compound, symmetry, theory, D(E) averaged from about 0.2 eV below to about 0.2 eV above E_F [states/eV per atom]
Ti2Hf2CN3, Pmmm, r2SCAN, 0.335